Calculated properties

Crystal	Symmetry	Theory	Volume [Å³/atom]
GeSi	P6_3/mmc, hexagonal	MACE-MPA-0 (machine-learned potential)	18.4